Simulation summary

Within DFT-r2SCAN, MnNi₄Sb (C2/m) is found to have a formation enthalpy of -0.1 eV per atom. Within r²SCAN+rVV10, Cs₂ThBr₄Cl₂ (C2/m) is found to have a formation enthalpy of -2.2 eV per atom. SrMnNiGe₂ (I-4m2) was studied in DFT-r2SCAN, where its formation enthalpy equals -0.5 eV per atom. La6SbAs2Se3 (C2/m) was studied in r²SCAN+rVV10, where its formation enthalpy equals -2.0 eV per atom.